First-principles data

[PBEsol ΔSCF on r2SCAN geometries] 4H-SiC (P63mc), C on Si's site next to P on Si's site, 4H polytype, charge -1, on the Si site with 4 C at 1.88 to 1.89 Å, atom: P with 4 C at 1.70 to 1.84 Å, part of the defect (remark: such values missed their lab check, which had only other elements): P 2p core-level binding energy shift relative to substitutional P on the Si site in charge state +1 = -1.26 eV
[PBEsol ΔSCF on HSE06 geometries] Al2O3 on In-terminated InP(001), P atom (bonded to 4 In at 2.60 to 2.69 Å; 2.6 Å from the defect's centre; 1.6 Å into the InP from the interface) at an In dangling bond (backed by two P and one O) (charge +1; 0.6 Å into the InP from the interface) in a stack (remark: atoms' shifts narrowly missed their lab check; one small model of the interface; the defect has rebonded away from its first site): EB(P 2p, with defect) − EB(P 2p, same atom without defect) = 0.58 eV, ΔEB^initial(P 2p) vs. the same atom without the defect = 0.65 eV, contribution of final-state screening to the phosphorus 2p XPS shift compared with the same atom without the defect = -0.07 eV